Simulation summary

amorphous InGaZnO₄ with a low mass density of 5.53 g cm⁻³, O atom (bonded to 1 In, 1 Ga and 1 Zn; 3.57 Å from the defect) at interstitial H (charge -1; as H on metal; nearest metals Zn at 1.7 Å, Zn at 1.7 Å, Ga at 3.3 Å, Zn at 3.5 Å and In at 3.7 Å)
functional: DFT-r2SCAN
remark: not checked against measurements; a learned potential made the glass; usually not the lowest form at this charge; without the cell's charged background, about 0.2 eV higher per unit of positive charge; with the core hole its sign may differ
O 1s BE shift (initial state only) vs. mean O BE of the defect-free film: -0.26 eV
initial-state ΔBE(O 1s) vs. the same atom without the defect: 0.00 eV

SiO₂ on Si₀.₇₅Ge₀.₂₅(110) with the in-plane lattice parameter of the Si₀.₇₅Ge₀.₂₅ fixed to that of Si, Si dangling bond (backed by three Si, a centre of the Pb family) near the interface, in the Si₀.₇₅Ge₀.₂₅, 0.8 Å away from interface 2
functional: DFT-HSE06
remark: one site in one model; this method failed its lab check on Si and SiC
effective U for charge state 0: 0.90 eV

Ru (0001), bare, reaction RuO4 → RuO3* + O* at a full inhibitor layer of butylphosphonic acid (bound by BuPO3H2 → PC4H10O3* + ½ H2; 5.7 per nm²), less one molecule per cell,, simulation cell cross-section 1.57 nm²
functional: optB88-vdW//r2SCAN+rVV10
remark: not checked against measurements; other bonds change too; the reference layer relaxed to a lower form
adsorbed-product state energy with respect to the isolated reactants: -4.03 eV

dissociative electron ionisation of an isolated AsH₂(OH) molecule giving neutral AsH(OH), H⁺ and 2 outgoing electrons
functional: r2SCAN-D4//ωB97X-D3(BJ)
remark: not checked against measurements
minimum energy thermochemically required for the reaction at 0 K: 16.43 eV

Mo(NH)Cl* → Mo(NH)* + Cl* on the Mo/N-terminated β-Mo₂N(001) surface
functional: rev-vdW-DF2
remark: this method missed its lab check
intrinsic activation energy of the surface step, from the adsorbed reactant: 0.97 eV

elementary step CH₃N(CH₃)CH₂C(CH₂)O* + * → CH₃N(CH₃)CHC(CH₂)O* + H* on Cu(111)
functional: harmonic transition-state theory on r2SCAN+rVV10//rev-vdW-DF2
remark: the same calculation in rev-vdW-DF2 missed its lab check on barriers
200 °C forward rate constant, log10(k/s⁻¹): 4.7
300 °C forward rate constant, log10(k/s⁻¹): 6.4
400 °C forward rate constant, log10(k/s⁻¹): 7.6
log10 of the reverse rate coefficient in s⁻¹ per surface site at 300 °C, for unit coverages of the reacting species: 8.4

gas-phase dissociative electron attachment e⁻ + isoprene → CH2CHC(CH2)2 + H⁻, parent molecule: 2-methyl-1,3-butadiene
functional: B2GP-PLYP-D3(BJ)//ωB97X-D3(BJ)
remark: not checked against measurements; spin-contaminated
minimum energy thermochemically required for the reaction at 0 K: 3.30 eV

Co at the Rh(111)‖3C-SiC(111) coincidence interface, SiC being Si-terminated, one solute atom per 0.75 nm², with SiC strained 0.7% and 0.7% to fit a 4:3 surface-cell match at 30° rotation
functional: RPBE
remark: not checked against measurements; an idealized interface, with no sites tried inside the SiC
lowest segregation energy, referenced to a substitutional site in bulk Rh (negative values favour segregation): -0.01 eV

zinc-blende GeSi (F-43m), interstitial F, ordered model, charge -1, no free-carrier scattering, 1e20 defects/cm³, 300 K, relaxation-time approximation
functional: PBEsol (partly with r2SCAN force constants) + T-matrix and Boltzmann transport
remark: the same calculation in r2SCAN missed its lab check on dopants that give free carriers; the real, disordered material conducts heat much less well
phonon frequency at 50% cumulative lattice thermal conductivity: 1.6 THz
phonon MFP at 50% thermal conductivity accumulation: 930 nm

OH_ads → H_ads + O_ads on RhAl(110), Al/Rh-terminated
functional: harmonic transition-state theory on rev-vdW-DF2
remark: this method missed its lab check on barriers
200 °C forward rate constant, log10(k/s⁻¹): 5.5
300 °C forward rate constant, log10(k/s⁻¹): 6.8
400 °C forward rate constant, log10(k/s⁻¹): 7.7
log10 of the reverse rate coefficient in s⁻¹ per surface site at 300 °C, for unit coverages of the reacting species: 2.8

diamond cubic Si (Fd-3m), Ga on Si's site next to interstitial Fe, charge 0, spin 3/2, about C3v symmetry, nucleus: Si with 4 Si at 2.34 to 2.36 Å, 4.79 Å from the atom with the most spin, mean of 3 alike
functional: DD-PBE0 on HSE06 geometries
remark: the isotropic part lacks core polarization
²⁹Si isotropic hyperfine coupling constant: 2.69 MHz
anisotropic HF interaction constant b for ²⁹Si (defined by A∥ = a + 2b): -0.41 MHz

ZrO₂ in the tetragonal P42/nmc structure with Y replacing 12.5% of the cations, charge-balanced by vacancies on 3.12% of the O sites, film constrained in plane to the (111) net of the polar phase, biaxially strained by +2%, own lowest-energy orientation, alloy modeled by one Zr₂₈Y₄O₆₂ SQS
functional: DFT-PBEsol
remark: not checked against measurements; the tetragonal cell is distorted, and is tetragonal only on average
shortest axis of the pseudocubic unit cell: 5.163 angstrom
middle pseudocubic lattice parameter: 5.164 angstrom
longest pseudocubic axis: 5.187 angstrom

amorphous phase of In-Ga-Zn-O with 2:2:1 cation stoichiometry, O atom (bonded to 1 In, 1 Ga and 1 Zn at 1.83 to 2.07 Å), defect-free, melt-quenched sample 7
functional: HSE06 on r2SCAN geometries
remark: such values missed their lab check; a learned potential made the glass
oxygen-17 quadrupolar coupling C_Q: 4.49 MHz

the reaction SiClF2* → SiClF* + F* on Si-terminated hexagonal MoSi2(10-11)
functional: harmonic transition-state theory on RPBE//rev-vdW-DF2
200 °C forward rate constant, log10(k/s⁻¹): 11.8
300 °C forward rate constant, log10(k/s⁻¹): 11.9
400 °C forward rate constant, log10(k/s⁻¹): 11.9
log10 of the reverse rate coefficient in s⁻¹ per surface site at 300 °C, for unit coverages of the reacting species: 10.4

HfO₂:Ti (Pca2₁, Ti on 3.12% of cation sites), 0 GPa, Hf₃₁TiO₆₄ quasirandom supercell, single configuration, single domain, 1-axis on the long axis, 3-axis on the polarization vector as defined from cubic fluorite
functional: DFT-HSE06
remark: not checked against measurements
elastic constant C44: 97 GPa
elastic constant C55: 84 GPa
elastic constant C66: 132 GPa

adsorbed CH₃CH(CH₂)CH₃ on Al-terminated θ-CuAl₂(001)
functional: r2SCAN+rVV10//rev-vdW-DF2
remark: the same calculation in rev-vdW-DF2 missed its lab check
formation energy with CH₄(g) and H₂(g) as reference states: 2.29 eV